Calculations on gaseous Ga(PH3) (name: (phosphine)gallium) with ωB97M-V//ωB97X-D3(BJ) yield a Ga 4p weight in the hole orbital created by vertical ionization of 79 %, a H 1s weight in the hole orbital created by vertical ionization of 7 %, a P 3p weight in the hole orbital created by vertical ionization of 4 %, a fraction of the vertically ionized orbital outside the occupied free-atom shells of 10 % and a r.m.s. radius of the orbital that loses an electron on vertical ionisation of 2.1 Å.
Calculations on the reaction CH2CHCH2* → CH2CHCH* + H* on Co/Si-terminated CoSi(100) precovered with 13.7 Si per nm² (1.17 nm² cell) with optB88-vdW//rev-vdW-DF2 (remark: the same calculation in rev-vdW-DF2 missed its lab check on clean surfaces' barriers; the barrier may be far too high, as the path may not begin at the reactant's lowest pose) yield a ΔETS relative to the clean surface (gas-phase reference for both) of 0.49 eV.
Calculations on cyclo[CCHCHCHCH] adsorbed on Al/Ni-terminated NiAl(110) precovered with 12.8 Al per nm² (supercell area of 0.94 nm²) with rev-vdW-DF2 yield a change in work function due to adsorption of -0.27 eV and a highest adsorbate normal-mode frequency (harmonic approximation) of 3128 cm^-1.
With r2SCAN+rVV10, we obtain for an unsupported 6-cation-layer (001) slab cleaved from ferroelectric o-HfO2 (Pca21) (polar c axis, 26 Å² surface cell with 4 H2O adsorbed per face and 1 H⁺ moved from the P+ face to the P− face) (remark: not checked against measurements) an average cation Bader charge in cation layer 1 (counted from the positive polar surface) of 2.66 e, an average cation Bader charge in cation layer 2 (counted from the positive polar surface) of 2.66 e, an average cation Bader charge in cation layer 3 (counted from the positive polar surface) of 2.66 e, an average cation Bader charge in cation layer 4 (counted from the positive polar surface) of 2.66 e, an average cation Bader charge in cation layer 5 (counted from the positive polar surface) of 2.66 e and an average cation Bader charge in cation layer 6 (counted from the positive polar surface) of 2.67 e.
With DFT (PBEsol), we obtain for Pt on Si's site in ZrSi2 (space group Cmcm) (the 4c Si site whose nearest neighbor is Si at 2.39 Å) (remark: not checked against measurements) a formation energy relative to the most stable Pt site in the extreme Zr-rich limit, where a native defect has zero formation energy of 0.61 eV, a formation energy relative to the most stable Pt site in the extreme Si-rich limit, where a native defect has zero formation energy of 1.38 eV and a relative formation energy of Pt (most stable site = 0) at chemical potentials midway between the two limits of 0.61 eV.
With PBE0-D3(BJ)//ωB97X-D3(BJ), we obtain for the gas-phase dissociative electron attachment e⁻ + AlMe2(NEt2) → AlMe2 + NEt2⁻ (remark: not checked against measurements) a reaction threshold energy from thermochemistry at 0 K of 3.22 eV.
Calculations on a freestanding 0.35 nm thick membrane with (10-10) surface orientation, made of vanadium disilicide (space group #180) (5-layer slab, Si-terminated on both sides, outermost Si–Si interlayer spacing 0.64 Å before relaxation, transport along [1-210] at 300 K) with PBEsol on rescaled r2SCAN geometries (remark: not checked against measurements; functionals differ widely on its moments) yield a width-normalized ballistic conductance of 3.61 G₀/nm, a G_ballistic/A of 0.803 ×10¹⁵ S/m², a ratio of ballistic conductance per cross-sectional area to that of the bulk of 1.87 and a relative conductivity σ/σ_bulk (constant-τ approximation, same τ for both) of 3.82.
With optB88-vdW//r2SCAN+rVV10, we obtain for the reaction Mo(CO)6 → Mo(CO)5* + CO* at a full inhibitor layer of hexafluoroacetylacetone (enol) (bound by Hhfac → C5HO2F6* + ½ H2; 2.6 per nm²) on bare Mo(110) slab (surface cell area 1.54 nm²) (remark: not checked against measurements; the inhibitors move aside, over an unknown barrier) an E(adsorbed products) − E(separated reactants) of 1.65 eV.